First-principles data

When KTlO [C2/m] is calculated with r2SCAN + spin-orbit coupling, the undoped carriers of each sign (900 K) is 1.8e+16 per cm³.
When Ge₅Se₄S [C2/m, #12] is calculated with HSE06 + spin-orbit coupling, the undoped carriers of each sign (300 K) is 1.2e+17 per cm³, the undoped carriers of each sign (600 K) is 1.8e+18 per cm³ and the undoped carriers of each sign (900 K) is 7.1e+18 per cm³.
We ran r2SCAN + spin-orbit coupling on ZnIn₃AsTe₄ [P1, #1] (remark: The undoped crystal's own electrons and holes change the coefficient by 10 μV/K or more up to 10¹⁸ per cm³ at 900 K, and the second set's often at heavier doping and lower temperature too. Those values hang on the gap, and on giving electrons and holes the same relaxation time. r2SCAN usually makes a gap too narrow. HSE06 gives these bands a gap of 1.20 eV) and found that its undoped carriers of each sign (600 K) is 1.4e+15 per cm³ and its undoped carriers of each sign (900 K) is 6.4e+16 per cm³.
We ran HSE06 + spin-orbit coupling on kravtsovite (PdAg₂S) and found that its undoped carriers of each sign (300 K) is 3.8e+20 per cm³, its undoped carriers of each sign (600 K) is 4e+20 per cm³ and its undoped carriers of each sign (900 K) is 4.3e+20 per cm³.